DFT results

- BiIn2Sr, thin film exposing the (100) face, ≈10-Å-thick layer with the outermost In substituted by Al, indices in the ordered crystal's lattice basis: hybrid DFT (HSE06) theoretical energy band gap 0.00 eV
- V4NiCu3O14 (P1): hybrid DFT (HSE06) theoretical energy band gap 3.09 eV
- In5P2Sb3, (010) film, about 9 Å thick (on the ordered crystal's own axes), with Ga for the outermost In: BEEF-vdW theoretical energy band gap 0.00 eV
- SrCuO2, (100) film, about 9 Å thick: hybrid DFT (HSE06) theoretical energy band gap 0.00 eV
- ScAcTeO6 (P312), (11-20) surface, thickness t = 5.4 Å: HISS theoretical energy band gap 4.82 eV
- ZrSnS4 (P21/m), sheet, 1 layer: HISS theoretical energy band gap 2.55 eV
- Sc5As4S (I4/m), (110) surface, thickness t = 12.0 Å: r2SCAN+SOC theoretical energy band gap 0.00 eV
- CaCs2ClI3 (Immm): HSEsol theoretical energy band gap 4.95 eV